Calculated properties

Q: What does CCSD(T)//ωB97X-D3(BJ) give for the electron-attachment-induced cleavage of vapor-phase MoF4(NH2) into neutral MoF3(NH2) and the atomic fluorine anion (remark: not checked against measurements; some of this molecule's thresholds have a large triples correction)?
A: The Eth (thermochemical, 0 K) is 1.31 eV.

Q: What does r2SCAN+rVV10//rev-vdW-DF2 give for the elementary step CH3CH2CH3* → CH3CH2CH2* + H* at the Al/Co-terminated (110) surface of CoAl (remark: the same calculation in rev-vdW-DF2 missed its lab check; the slab's lower magnetic state isn't used)?
A: The reaction barrier measured from the adsorbed reactant is 0.58 eV and the energy of the activated complex relative to the reactant in the gas phase is 0.15 eV.

Q: What does r2SCAN on HSE06 geometries give for a vacancy of Al in wurtzite AlN (space group P63mc) (charge -1, spin 1, about Cs symmetry, nucleus: N with 4 Al at 1.88 to 1.90 Å, 2.91 Å from the atom with the most spin, mean of 2 alike) (remark: in a test radical the isotropic part was over 25% off the all-electron value)?
A: The a_iso(¹⁴N) is 2.07 MHz and the b(¹⁴N) in A∥ = a + 2b is 1.13 MHz.

Task: estimate the PBE0-D3(BJ) on r2SCAN+rVV10 geometries result for the reaction Si-H + NH3 → Si-NH2 + H2 of one molecule with one Si-H bond in Si44N62H26 model of a-SiN:H with 20% hydrogen content (at one 1.48 Å bond picked as typical, with the attacked Si bonded to H at 1.48, N at 1.73, N at 1.74 and N at 1.81 Å, and the leaving H to 1 Si) (remark: barely checked against measurements; the glass is a bond-switching model; probably about 0.2 eV too low, to judge by coupled cluster on molecules).
Answer: E_act with respect to the molecule's most favorable state next to the bond 1.98 eV